Relaxed structures from a DFT study of EtOH adsorbed on β-Si3N4(0001) with 6.0 Cl and 6.0 NH per nm²

They can include metastable forms and reference structures, such as a clean host or a free molecule. Learned potentials proposed many of the starting structures, and made any amorphous part.

A slab (C2Cl9H33N60OSi45), relaxed in r2SCAN+rVV10 with the first 60 atoms held:
150
Lattice="13.1581 0 0 -6.5791 11.3953 0 0 0 30" pbc="T T F"
H 10.907 0.976 5
H 6.859 1.361 5
H 1.971 1.461 5
H 4.328 4.775 5
H 0.28 5.159 5
H 8.55 5.26 5
H -2.251 8.573 5
H 6.859 8.957 5
H 1.971 9.058 5
H 4.546 1.866 5.36
H -0.657 2.727 5.36
H 9.268 3.005 5.359
H -2.033 5.664 5.36
H 5.922 6.525 5.36
H 2.689 6.803 5.359
H 4.546 9.463 5.36
H -0.657 10.323 5.36
H -3.89 10.602 5.359
N 8.772 0 6.197
Si 10.487 0.212 6.197
Si 7.731 1.379 6.197
Si 1.52 2.207 6.197
N -0.203 2.392 6.197
N 4.609 2.426 6.197
N 8.752 2.779 6.197
N 2.193 3.798 6.197
Si 3.908 4.011 6.197
Si 1.152 5.177 6.197
Si 8.099 6.006 6.197
N -1.97 6.225 6.197
N 6.376 6.191 6.197
N 2.173 6.577 6.197
N -4.386 7.597 6.197
Si -2.672 7.809 6.197
Si 7.731 8.975 6.197
Si 1.52 9.804 6.197
N -0.203 9.989 6.197
N 4.609 10.023 6.197
N -4.406 10.375 6.197
N 4.386 0 7.649
N 10.985 1.02 7.649
N 1.97 1.372 7.649
N 6.782 1.406 7.649
Si 5.059 1.591 7.649
Si -1.152 2.42 7.649
Si 9.251 3.586 7.649
N -2.193 3.799 7.649
N 4.406 4.818 7.649
N 0.203 5.205 7.649
N 8.549 5.171 7.649
Si -1.52 5.389 7.649
Si 5.427 6.218 7.649
Si 2.672 7.384 7.649
N 4.386 7.597 7.649
N -2.173 8.617 7.649
N 1.97 8.969 7.649
N 6.782 9.003 7.649
Si 5.059 9.188 7.649
Si -1.152 10.017 7.649
Si -3.908 11.183 7.649
N 8.772 0.001 9.105
Si 10.489 0.206 9.098
Si 7.736 1.385 9.098
Si 1.511 2.209 9.099
N -0.215 2.389 9.099
N 4.617 2.418 9.098
N 8.755 2.79 9.098
N 2.192 3.798 9.106
Si 3.909 4.003 9.098
Si 1.156 5.183 9.098
Si 8.092 6.007 9.099
N -1.961 6.217 9.098
N 6.365 6.186 9.097
N 2.176 6.587 9.096
N -4.386 7.597 9.104
Si -2.669 7.801 9.099
Si 7.737 8.981 9.098
Si 1.512 9.807 9.097
N -0.215 9.986 9.098
N 4.617 10.016 9.096
N -4.404 10.388 9.098
N 1.983 8.98 10.549
N 6.787 8.988 10.55
N 4.385 -0.001 10.649
N 10.97 1.023 10.552
N 1.978 1.384 10.554
N 6.786 1.391 10.551
Si 5.07 1.587 10.558
Si -1.163 2.414 10.558
Si 9.247 3.598 10.56
N -2.195 3.799 10.645
N 4.39 4.822 10.551
N 0.207 5.192 10.552
N 8.559 5.182 10.552
Si -1.511 5.386 10.56
Si 5.419 6.21 10.556
Si 2.673 7.397 10.552
N 4.388 7.596 10.64
N -2.188 8.619 10.552
Si 5.071 9.182 10.553
Si -1.161 10.008 10.558
Si -3.911 11.194 10.559
N -0.147 2.402 11.926
N 4.575 2.478 11.922
N 8.725 2.724 11.927
N 6.434 6.194 11.921
N -2.004 6.273 11.927
N 2.154 6.524 11.917
N -0.141 9.986 11.922
N 4.575 10.069 11.918
N -4.439 10.324 11.924
Si 10.466 0.214 11.992
Si 7.738 1.356 11.992
Si 1.531 2.226 11.994
Si 3.885 4.018 11.993
Si 1.162 5.161 11.99
Si 8.113 6.02 11.996
Si -2.694 7.813 11.994
Si 7.735 8.953 11.992
Si 1.537 9.818 11.991
N 2.192 3.8 12.064
N -4.387 7.597 12.059
N 2.193 11.394 12.059
H 4.572 1.949 12.785
H -0.61 2.67 12.787
H 9.192 2.984 12.788
H -2.041 5.733 12.784
H 5.977 6.457 12.784
H 2.608 6.79 12.781
H 4.582 9.544 12.782
H -0.599 10.247 12.786
H -3.972 10.578 12.785
Cl 10.971 1.081 13.792
Cl 6.717 1.344 13.794
Cl 2.037 1.351 13.802
Cl 4.39 4.894 13.798
Cl 8.628 5.15 13.79
Cl 0.16 5.198 13.797
Cl -2.195 8.699 13.796
Cl 2.046 8.943 13.796
Cl 6.722 8.949 13.796
O -2.024 3.751 15.647
H 8.813 2.505 15.669
H -1.065 3.768 15.708
C 9.126 2.934 16.622
H 11.031 1.935 16.66
C 10.631 2.955 16.723
H 8.723 3.945 16.695
H 8.699 2.331 17.425
H 10.945 3.38 17.685

A slab (C2Cl9H33N60OSi45), relaxed in r2SCAN+rVV10 with the first 60 atoms held:
150
Lattice="13.1581 0 0 -6.5791 11.3953 0 0 0 30" pbc="T T F"
H 10.907 0.976 5
H 6.859 1.361 5
H 1.971 1.461 5
H 4.328 4.775 5
H 0.28 5.159 5
H 8.55 5.26 5
H -2.251 8.573 5
H 6.859 8.957 5
H 1.971 9.058 5
H 4.546 1.866 5.36
H -0.657 2.727 5.36
H 9.268 3.005 5.359
H -2.033 5.664 5.36
H 5.922 6.525 5.36
H 2.689 6.803 5.359
H 4.546 9.463 5.36
H -0.657 10.323 5.36
H -3.89 10.602 5.359
N 8.772 0 6.197
Si 10.487 0.212 6.197
Si 7.731 1.379 6.197
Si 1.52 2.207 6.197
N -0.203 2.392 6.197
N 4.609 2.426 6.197
N 8.752 2.779 6.197
N 2.193 3.798 6.197
Si 3.908 4.011 6.197
Si 1.152 5.177 6.197
Si 8.099 6.006 6.197
N -1.97 6.225 6.197
N 6.376 6.191 6.197
N 2.173 6.577 6.197
N -4.386 7.597 6.197
Si -2.672 7.809 6.197
Si 7.731 8.975 6.197
Si 1.52 9.804 6.197
N -0.203 9.989 6.197
N 4.609 10.023 6.197
N -4.406 10.375 6.197
N 4.386 0 7.649
N 10.985 1.02 7.649
N 1.97 1.372 7.649
N 6.782 1.406 7.649
Si 5.059 1.591 7.649
Si -1.152 2.42 7.649
Si 9.251 3.586 7.649
N -2.193 3.799 7.649
N 4.406 4.818 7.649
N 0.203 5.205 7.649
N 8.549 5.171 7.649
Si -1.52 5.389 7.649
Si 5.427 6.218 7.649
Si 2.672 7.384 7.649
N 4.386 7.597 7.649
N -2.173 8.617 7.649
N 1.97 8.969 7.649
N 6.782 9.003 7.649
Si 5.059 9.188 7.649
Si -1.152 10.017 7.649
Si -3.908 11.183 7.649
N 8.772 0 9.104
Si 10.488 0.205 9.098
Si 7.735 1.384 9.099
Si 1.512 2.209 9.098
N -0.214 2.39 9.097
N 4.619 2.418 9.1
N 8.754 2.79 9.097
N 2.193 3.798 9.106
Si 3.91 4.002 9.098
Si 1.157 5.182 9.098
Si 8.092 6.008 9.098
N -1.961 6.218 9.097
N 6.364 6.186 9.097
N 2.177 6.587 9.098
N -4.386 7.597 9.105
Si -2.669 7.803 9.099
Si 7.736 8.981 9.098
Si 1.512 9.806 9.098
N -0.215 9.986 9.098
N 4.617 10.015 9.098
N -4.403 10.387 9.098
N 10.969 1.026 10.549
N 1.982 1.383 10.55
N 6.787 1.391 10.552
Si 5.071 1.589 10.563
Si -1.162 2.415 10.555
Si 9.248 3.596 10.556
N -2.195 3.8 10.644
N 4.391 4.822 10.551
N 0.206 5.186 10.55
N 8.56 5.182 10.55
Si -1.51 5.386 10.557
Si 5.42 6.211 10.557
Si 2.669 7.395 10.557
N 4.386 7.596 10.648
N -2.189 8.623 10.551
N 1.983 8.98 10.55
N 6.787 8.986 10.55
Si 5.07 9.184 10.557
Si -1.159 10.011 10.559
Si -3.909 11.194 10.558
N 4.387 0.002 10.65
N -0.146 2.399 11.918
N 4.581 2.48 11.934
N 8.725 2.725 11.921
N 6.438 6.192 11.921
N -2 6.278 11.922
N 2.14 6.522 11.921
N -0.14 9.989 11.923
N 4.582 10.078 11.922
N -4.434 10.32 11.921
Si 10.467 0.22 11.991
Si 7.738 1.356 11.995
Si 1.531 2.219 11.993
Si 3.882 4.015 11.988
Si 1.154 5.153 11.992
Si 8.117 6.021 11.992
Si -2.691 7.818 11.995
Si 7.737 8.953 11.992
Si 1.539 9.82 11.992
N 8.776 -0.001 12.055
N 2.192 3.796 12.064
N -4.385 7.596 12.061
H 4.553 1.946 12.795
H -0.605 2.651 12.784
H 9.184 2.987 12.784
H -2.001 5.75 12.786
H 5.988 6.487 12.778
H 2.583 6.799 12.787
H 4.58 9.55 12.786
H -0.594 10.264 12.785
H -3.973 10.581 12.784
Cl 10.968 1.099 13.795
Cl 2.03 1.338 13.787
Cl 6.732 1.34 13.793
Cl 4.379 4.931 13.789
Cl 8.624 5.146 13.797
Cl 0.147 5.15 13.8
Cl -2.191 8.697 13.796
Cl 2.053 8.946 13.795
Cl 6.724 8.946 13.796
H 4.973 2.966 15.364
O 4.576 2.231 15.842
H 2.756 3.229 15.993
C 3.508 2.751 16.635
H 2.515 0.845 16.709
H 3.887 3.51 17.331
C 2.897 1.601 17.397
H 3.642 1.132 18.041
H 2.07 1.951 18.017

A slab (C2Cl9H33N60OSi45), relaxed in r2SCAN+rVV10 with the first 60 atoms held:
150
Lattice="13.1581 0 0 -6.5791 11.3953 0 0 0 30" pbc="T T F"
H 10.907 0.976 5
H 6.859 1.361 5
H 1.971 1.461 5
H 4.328 4.775 5
H 0.28 5.159 5
H 8.55 5.26 5
H -2.251 8.573 5
H 6.859 8.957 5
H 1.971 9.058 5
H 4.546 1.866 5.36
H -0.657 2.727 5.36
H 9.268 3.005 5.359
H -2.033 5.664 5.36
H 5.922 6.525 5.36
H 2.689 6.803 5.359
H 4.546 9.463 5.36
H -0.657 10.323 5.36
H -3.89 10.602 5.359
N 8.772 0 6.197
Si 10.487 0.212 6.197
Si 7.731 1.379 6.197
Si 1.52 2.207 6.197
N -0.203 2.392 6.197
N 4.609 2.426 6.197
N 8.752 2.779 6.197
N 2.193 3.798 6.197
Si 3.908 4.011 6.197
Si 1.152 5.177 6.197
Si 8.099 6.006 6.197
N -1.97 6.225 6.197
N 6.376 6.191 6.197
N 2.173 6.577 6.197
N -4.386 7.597 6.197
Si -2.672 7.809 6.197
Si 7.731 8.975 6.197
Si 1.52 9.804 6.197
N -0.203 9.989 6.197
N 4.609 10.023 6.197
N -4.406 10.375 6.197
N 4.386 0 7.649
N 10.985 1.02 7.649
N 1.97 1.372 7.649
N 6.782 1.406 7.649
Si 5.059 1.591 7.649
Si -1.152 2.42 7.649
Si 9.251 3.586 7.649
N -2.193 3.799 7.649
N 4.406 4.818 7.649
N 0.203 5.205 7.649
N 8.549 5.171 7.649
Si -1.52 5.389 7.649
Si 5.427 6.218 7.649
Si 2.672 7.384 7.649
N 4.386 7.597 7.649
N -2.173 8.617 7.649
N 1.97 8.969 7.649
N 6.782 9.003 7.649
Si 5.059 9.188 7.649
Si -1.152 10.017 7.649
Si -3.908 11.183 7.649
N 8.772 0 9.106
Si 10.488 0.206 9.098
Si 7.735 1.384 9.098
Si 1.513 2.209 9.099
N -0.214 2.388 9.097
N 4.617 2.418 9.098
N 8.755 2.789 9.097
N 2.193 3.798 9.105
Si 3.909 4.003 9.098
Si 1.157 5.182 9.098
Si 8.092 6.008 9.098
N -1.962 6.217 9.097
N 6.364 6.187 9.098
N 2.175 6.589 9.098
N -4.386 7.597 9.104
Si -2.669 7.803 9.098
Si 7.736 8.981 9.098
Si 1.512 9.806 9.097
N -0.215 9.986 9.1
N 4.617 10.015 9.098
N -4.404 10.387 9.098
N 8.562 5.181 10.549
N 4.385 -0.001 10.649
N 10.968 1.026 10.55
N 1.982 1.383 10.552
N 6.786 1.391 10.551
Si 5.069 1.587 10.559
Si -1.16 2.413 10.557
Si 9.251 3.597 10.555
N -2.191 3.799 10.644
N 4.388 4.823 10.551
N 0.207 5.19 10.551
Si -1.51 5.386 10.556
Si 5.418 6.21 10.557
Si 2.669 7.395 10.557
N 4.385 7.597 10.648
N -2.19 8.621 10.55
N 1.982 8.981 10.55
N 6.785 8.987 10.55
Si 5.069 9.184 10.557
Si -1.161 10.009 10.562
Si -3.91 11.193 10.559
N -0.143 2.393 11.922
N 4.576 2.479 11.924
N 8.728 2.725 11.918
N 6.436 6.186 11.922
N -2.005 6.275 11.92
N 2.142 6.525 11.923
N -0.143 9.991 11.929
N 4.576 10.078 11.921
N -4.439 10.321 11.923
Si 10.465 0.221 11.992
Si 7.735 1.362 11.993
Si 1.537 2.221 11.995
Si 3.885 4.017 11.993
Si 1.155 5.155 11.993
Si 8.115 6.019 11.991
Si -2.696 7.815 11.993
Si 7.734 8.952 11.992
Si 1.535 9.824 11.987
N 8.771 0.002 12.064
N 2.192 3.799 12.062
N 8.768 7.595 12.056
H 4.566 1.947 12.785
H -0.6 2.659 12.785
H 9.177 2.996 12.784
H -2.006 5.747 12.784
H 5.98 6.45 12.786
H 2.619 6.77 12.781
H 4.586 9.553 12.786
H -0.599 10.243 12.799
H -3.971 10.576 12.784
Cl 10.967 1.095 13.799
Cl 2.048 1.347 13.796
Cl 6.73 1.375 13.794
Cl 4.384 4.901 13.797
Cl 8.626 5.147 13.796
Cl 0.143 5.155 13.799
Cl -2.195 8.7 13.783
Cl 2.059 8.944 13.796
Cl 6.721 8.944 13.796
H 0.505 10.492 15.408
O -0.342 10.361 15.844
H -0.129 8.293 15.936
C -0.263 9.154 16.604
H -2.404 8.985 16.723
H 0.599 9.188 17.282
C -1.544 9.018 17.392
H -1.532 8.102 17.984
H -1.668 9.866 18.067

A slab (C2Cl9H33N60OSi45), relaxed in r2SCAN+rVV10 with the first 60 atoms held:
150
Lattice="13.1581 0 0 -6.5791 11.3953 0 0 0 30" pbc="T T F"
H 10.907 0.976 5
H 6.859 1.361 5
H 1.971 1.461 5
H 4.328 4.775 5
H 0.28 5.159 5
H 8.55 5.26 5
H -2.251 8.573 5
H 6.859 8.957 5
H 1.971 9.058 5
H 4.546 1.866 5.36
H -0.657 2.727 5.36
H 9.268 3.005 5.359
H -2.033 5.664 5.36
H 5.922 6.525 5.36
H 2.689 6.803 5.359
H 4.546 9.463 5.36
H -0.657 10.323 5.36
H -3.89 10.602 5.359
N 8.772 0 6.197
Si 10.487 0.212 6.197
Si 7.731 1.379 6.197
Si 1.52 2.207 6.197
N -0.203 2.392 6.197
N 4.609 2.426 6.197
N 8.752 2.779 6.197
N 2.193 3.798 6.197
Si 3.908 4.011 6.197
Si 1.152 5.177 6.197
Si 8.099 6.006 6.197
N -1.97 6.225 6.197
N 6.376 6.191 6.197
N 2.173 6.577 6.197
N -4.386 7.597 6.197
Si -2.672 7.809 6.197
Si 7.731 8.975 6.197
Si 1.52 9.804 6.197
N -0.203 9.989 6.197
N 4.609 10.023 6.197
N -4.406 10.375 6.197
N 4.386 0 7.649
N 10.985 1.02 7.649
N 1.97 1.372 7.649
N 6.782 1.406 7.649
Si 5.059 1.591 7.649
Si -1.152 2.42 7.649
Si 9.251 3.586 7.649
N -2.193 3.799 7.649
N 4.406 4.818 7.649
N 0.203 5.205 7.649
N 8.549 5.171 7.649
Si -1.52 5.389 7.649
Si 5.427 6.218 7.649
Si 2.672 7.384 7.649
N 4.386 7.597 7.649
N -2.173 8.617 7.649
N 1.97 8.969 7.649
N 6.782 9.003 7.649
Si 5.059 9.188 7.649
Si -1.152 10.017 7.649
Si -3.908 11.183 7.649
N 8.772 0 9.104
Si 10.488 0.205 9.098
Si 7.734 1.384 9.099
Si 1.513 2.209 9.098
N -0.214 2.389 9.096
N 4.617 2.417 9.102
N 8.754 2.789 9.097
N 2.193 3.798 9.106
Si 3.91 4.003 9.099
Si 1.157 5.182 9.098
Si 8.092 6.008 9.098
N -1.961 6.218 9.097
N 6.365 6.187 9.097
N 2.176 6.587 9.097
N -4.386 7.597 9.105
Si -2.669 7.803 9.098
Si 7.737 8.981 9.098
Si 1.513 9.806 9.098
N -0.214 9.986 9.098
N 4.618 10.015 9.098
N -4.403 10.387 9.098
N 10.97 1.025 10.549
N 4.386 4.825 10.55
N 8.562 5.182 10.55
N 1.983 8.979 10.549
N 1.982 1.383 10.551
N 6.787 1.39 10.553
Si 5.071 1.59 10.567
Si -1.163 2.415 10.553
Si 9.248 3.596 10.556
N -2.194 3.8 10.643
N 0.207 5.187 10.55
Si -1.51 5.386 10.556
Si 5.419 6.211 10.557
Si 2.669 7.394 10.556
N 4.386 7.597 10.648
N -2.188 8.622 10.551
N 6.787 8.987 10.551
Si 5.071 9.184 10.557
Si -1.158 10.011 10.559
Si -3.907 11.193 10.558
N 4.388 0.001 10.65
N -0.145 2.401 11.916
N 4.579 2.483 11.934
N 8.726 2.723 11.92
N 6.44 6.192 11.919
N -1.999 6.277 11.922
N 2.138 6.523 11.92
N -0.139 9.988 11.923
N 4.585 10.078 11.922
N -4.432 10.318 11.921
Si 10.468 0.219 11.99
Si 7.739 1.353 11.995
Si 1.531 2.224 11.989
Si 3.886 4.021 11.994
Si 1.155 5.153 11.993
Si 8.118 6.021 11.991
Si -2.69 7.817 11.993
Si 7.737 8.951 11.992
Si 1.54 9.819 11.992
N 2.193 3.796 12.069
N -4.384 7.596 12.061
N 2.199 11.392 12.055
H 4.632 1.986 12.817
H -0.604 2.657 12.781
H 9.183 2.987 12.784
H -2.003 5.748 12.785
H 5.984 6.463 12.781
H 2.603 6.782 12.782
H 4.579 9.549 12.786
H -0.591 10.272 12.783
H -3.951 10.561 12.778
Cl 10.969 1.1 13.795
Cl 1.99 1.319 13.794
Cl 6.728 1.343 13.786
Cl 4.378 4.94 13.782
Cl 0.144 5.15 13.8
Cl 8.625 5.145 13.797
Cl -2.189 8.697 13.796
Cl 2.055 8.944 13.795
Cl 6.725 8.945 13.797
H 3.456 2.266 15.688
O 4.41 2.229 15.801
H 6.599 3.723 15.817
H 4.291 4.132 16.632
C 4.778 3.167 16.814
C 6.279 3.325 16.781
H 6.767 2.362 16.934
H 6.606 4.008 17.567
H 4.451 2.806 17.798

A slab (C2Cl9H33N60OSi45), relaxed in r2SCAN+rVV10 with the first 60 atoms held:
150
Lattice="13.1581 0 0 -6.5791 11.3953 0 0 0 30" pbc="T T F"
H 10.907 0.976 5
H 6.859 1.361 5
H 1.971 1.461 5
H 4.328 4.775 5
H 0.28 5.159 5
H 8.55 5.26 5
H -2.251 8.573 5
H 6.859 8.957 5
H 1.971 9.058 5
H 4.546 1.866 5.36
H -0.657 2.727 5.36
H 9.268 3.005 5.359
H -2.033 5.664 5.36
H 5.922 6.525 5.36
H 2.689 6.803 5.359
H 4.546 9.463 5.36
H -0.657 10.323 5.36
H -3.89 10.602 5.359
N 8.772 0 6.197
Si 10.487 0.212 6.197
Si 7.731 1.379 6.197
Si 1.52 2.207 6.197
N -0.203 2.392 6.197
N 4.609 2.426 6.197
N 8.752 2.779 6.197
N 2.193 3.798 6.197
Si 3.908 4.011 6.197
Si 1.152 5.177 6.197
Si 8.099 6.006 6.197
N -1.97 6.225 6.197
N 6.376 6.191 6.197
N 2.173 6.577 6.197
N -4.386 7.597 6.197
Si -2.672 7.809 6.197
Si 7.731 8.975 6.197
Si 1.52 9.804 6.197
N -0.203 9.989 6.197
N 4.609 10.023 6.197
N -4.406 10.375 6.197
N 4.386 0 7.649
N 10.985 1.02 7.649
N 1.97 1.372 7.649
N 6.782 1.406 7.649
Si 5.059 1.591 7.649
Si -1.152 2.42 7.649
Si 9.251 3.586 7.649
N -2.193 3.799 7.649
N 4.406 4.818 7.649
N 0.203 5.205 7.649
N 8.549 5.171 7.649
Si -1.52 5.389 7.649
Si 5.427 6.218 7.649
Si 2.672 7.384 7.649
N 4.386 7.597 7.649
N -2.173 8.617 7.649
N 1.97 8.969 7.649
N 6.782 9.003 7.649
Si 5.059 9.188 7.649
Si -1.152 10.017 7.649
Si -3.908 11.183 7.649
N 8.771 0.001 9.107
Si 10.488 0.205 9.098
Si 7.734 1.384 9.099
Si 1.513 2.208 9.099
N -0.214 2.387 9.098
N 4.615 2.417 9.097
N 8.755 2.789 9.097
N 2.191 3.798 9.109
Si 3.909 4.003 9.097
Si 1.157 5.183 9.1
Si 8.094 6.009 9.096
N -1.958 6.217 9.1
N 6.368 6.193 9.098
N 2.17 6.59 9.095
N -4.384 7.598 9.104
Si -2.668 7.802 9.098
Si 7.735 8.98 9.099
Si 1.511 9.806 9.099
N -0.216 9.987 9.099
N 4.617 10.015 9.098
N -4.406 10.388 9.098
N 4.384 4.826 10.535
N 8.575 5.185 10.546
N 10.97 1.023 10.553
N 1.984 1.385 10.553
N 6.783 1.394 10.552
Si 5.064 1.594 10.564
Si -1.157 2.41 10.559
Si 9.253 3.597 10.555
N 0.211 5.19 10.557
Si -1.507 5.385 10.56
Si 5.415 6.208 10.554
Si 2.666 7.394 10.556
N 4.381 7.595 10.64
N -2.192 8.624 10.551
N 1.978 8.979 10.551
N 6.782 8.977 10.55
Si 5.065 9.179 10.557
Si -1.162 10.012 10.559
Si -3.911 11.192 10.559
N 4.384 0.003 10.653
N -2.189 3.796 10.65
N -0.136 2.393 11.922
N 4.574 2.49 11.926
N 8.724 2.726 11.922
N 6.428 6.169 11.925
N -2.003 6.278 11.923
N 2.145 6.524 11.925
N -0.144 9.989 11.925
N 4.578 10.072 11.924
N -4.441 10.313 11.919
Si 10.465 0.215 11.992
Si 7.735 1.357 11.991
Si 1.544 2.228 11.995
Si 3.902 4.048 11.997
Si 1.165 5.152 11.997
Si 8.102 6.019 11.981
Si -2.7 7.815 11.989
Si 7.725 8.946 11.996
Si 1.535 9.816 11.995
N 8.771 -0.001 12.062
N 2.204 3.799 12.1
N 8.765 7.589 12.06
H 2.716 6.696 12.744
H 4.544 1.945 12.778
H -0.593 2.666 12.783
H 9.222 2.951 12.773
H -1.987 5.757 12.79
H 5.902 6.112 12.792
H 4.569 9.539 12.784
H -0.6 10.256 12.788
H -3.983 10.574 12.783
O 4.377 4.95 13.274
Cl 10.968 1.1 13.795
Cl 2.038 1.325 13.797
Cl 6.724 1.356 13.799
Cl 0.13 5.145 13.799
Cl 8.607 5.132 13.797
Cl -2.204 8.691 13.798
Cl 2.045 8.941 13.795
Cl 6.726 8.947 13.804
C 4.15 4.576 14.649
H 3.411 3.768 14.695
H 5.097 4.202 15.048
H 2.689 6.105 15.073
H 4.379 6.606 15.319
C 3.672 5.781 15.42
H 7.676 6.533 15.67
H 3.592 5.539 16.481
Cl 7.08 6.628 16.804

A slab (C2Cl9H33N60OSi45), relaxed in r2SCAN+rVV10 with the first 60 atoms held:
150
Lattice="13.1581 0 0 -6.5791 11.3953 0 0 0 30" pbc="T T F"
H 10.907 0.976 5
H 6.859 1.361 5
H 1.971 1.461 5
H 4.328 4.775 5
H 0.28 5.159 5
H 8.55 5.26 5
H -2.251 8.573 5
H 6.859 8.957 5
H 1.971 9.058 5
H 4.546 1.866 5.36
H -0.657 2.727 5.36
H 9.268 3.005 5.359
H -2.033 5.664 5.36
H 5.922 6.525 5.36
H 2.689 6.803 5.359
H 4.546 9.463 5.36
H -0.657 10.323 5.36
H -3.89 10.602 5.359
N 8.772 0 6.197
Si 10.487 0.212 6.197
Si 7.731 1.379 6.197
Si 1.52 2.207 6.197
N -0.203 2.392 6.197
N 4.609 2.426 6.197
N 8.752 2.779 6.197
N 2.193 3.798 6.197
Si 3.908 4.011 6.197
Si 1.152 5.177 6.197
Si 8.099 6.006 6.197
N -1.97 6.225 6.197
N 6.376 6.191 6.197
N 2.173 6.577 6.197
N -4.386 7.597 6.197
Si -2.672 7.809 6.197
Si 7.731 8.975 6.197
Si 1.52 9.804 6.197
N -0.203 9.989 6.197
N 4.609 10.023 6.197
N -4.406 10.375 6.197
N 4.386 0 7.649
N 10.985 1.02 7.649
N 1.97 1.372 7.649
N 6.782 1.406 7.649
Si 5.059 1.591 7.649
Si -1.152 2.42 7.649
Si 9.251 3.586 7.649
N -2.193 3.799 7.649
N 4.406 4.818 7.649
N 0.203 5.205 7.649
N 8.549 5.171 7.649
Si -1.52 5.389 7.649
Si 5.427 6.218 7.649
Si 2.672 7.384 7.649
N 4.386 7.597 7.649
N -2.173 8.617 7.649
N 1.97 8.969 7.649
N 6.782 9.003 7.649
Si 5.059 9.188 7.649
Si -1.152 10.017 7.649
Si -3.908 11.183 7.649
N 8.773 0.001 9.107
Si 10.49 0.206 9.099
Si 7.737 1.385 9.097
Si 1.512 2.21 9.096
N -0.215 2.391 9.097
N 4.622 2.422 9.094
N 8.756 2.791 9.098
N 2.193 3.801 9.109
Si 3.91 4.003 9.099
Si 1.156 5.183 9.099
Si 8.091 6.007 9.098
N -1.96 6.218 9.098
N 6.363 6.184 9.099
N 2.175 6.589 9.098
N 8.772 7.595 9.104
Si -2.67 7.804 9.099
Si 7.735 8.979 9.098
Si 1.512 9.806 9.098
N -0.214 9.986 9.098
N 4.617 10.015 9.098
N -4.401 10.381 9.098
N 1.987 1.387 10.534
N 6.787 1.395 10.549
N 4.386 0.005 10.639
N 10.971 1.027 10.552
Si 5.069 1.589 10.554
Si -1.153 2.414 10.563
Si 9.251 3.598 10.558
N 4.391 4.818 10.556
N 0.207 5.187 10.553
N 8.561 5.183 10.552
Si -1.511 5.388 10.559
Si 5.417 6.21 10.559
Si 2.667 7.395 10.559
N 4.383 7.595 10.65
N -2.196 8.629 10.551
N 1.981 8.981 10.552
N 6.784 8.975 10.55
Si 5.07 9.181 10.556
Si -1.163 10.015 10.557
Si -3.911 11.197 10.555
N -2.191 3.799 10.654
N -0.132 2.39 11.926
N 4.577 2.475 11.924
N 8.722 2.727 11.924
N 6.436 6.19 11.925
N -2.009 6.285 11.92
N 2.143 6.519 11.923
N -0.144 9.994 11.922
N 4.579 10.075 11.922
N -4.449 10.342 11.927
Si 10.466 0.219 11.99
Si 7.735 1.358 11.99
Si 1.554 2.195 11.994
Si 3.879 4.01 11.993
Si 1.158 5.148 11.993
Si 8.116 6.03 11.988
Si -2.696 7.828 11.997
Si 7.737 8.968 11.994
Si 1.534 9.821 11.993
N 8.772 0.002 12.062
N 2.188 3.79 12.094
N -4.39 7.607 12.06
H 4.422 1.89 12.737
H -0.587 2.693 12.778
H 9.198 2.974 12.783
H -2.003 5.761 12.785
H 5.984 6.479 12.784
H 2.6 6.784 12.786
H 4.564 9.543 12.783
H -0.605 10.25 12.786
H -4.227 10.817 12.796
O 2.1 1.345 13.28
Cl 10.966 1.099 13.799
Cl 6.724 1.356 13.796
Cl 4.39 4.895 13.803
Cl 0.131 5.167 13.797
Cl 8.623 5.155 13.8
Cl -2.187 8.691 13.803
Cl 2.046 8.945 13.796
Cl 6.729 8.971 13.803
C 1.884 1.762 14.645
H 1.791 2.852 14.684
H 0.941 1.322 14.984
H 3.972 1.777 15.188
H 3.165 0.211 15.41
H 6.591 3.787 15.383
C 3.041 1.293 15.491
H 2.865 1.54 16.538
Cl 6.439 3.701 16.654
